r²SCAN with half a core hole gives the O atom (of those within 4 Å) whose 1s level changes most at an O vacancy (charge +2) in amorphous indium gallium zinc oxide with an atomic ratio of In:Ga:Zn = 3:1:1 (remark: such values missed their lab check; a learned potential made the glass; some sites aren't minima in HSE06; some sites include a lasting rearrangement of the glass) an O K-edge centroid scatter (1σ, 34 sites) of 0.34 eV, an O K-edge NEXAFS centroid position (528 to 548 eV, broadened by 1 eV, energy axis calibrated on the experimental ZnO peak, mean of the 5 absorbing sites with a first coordination shell of 2 In, 1 Ga and 1 Zn) of 538.51 eV, a site-averaged O K-edge XANES centroid for O coordinated by 3 In (4 sites, range 528–548 eV, broadening 1 eV, aligned to the experimental ZnO peak) of 538.19 eV, a site-averaged O K-edge XANES centroid for O coordinated by 4 In (4 sites, range 528–548 eV, broadening 1 eV, aligned to the experimental ZnO peak) of 538.08 eV and an O K-edge NEXAFS centroid position (528 to 548 eV, broadened by 1 eV, energy axis calibrated on the experimental ZnO peak, mean of the 5 absorbing sites with a first coordination shell of 1 In, 1 Ga and 1 Zn) of 538.83 eV.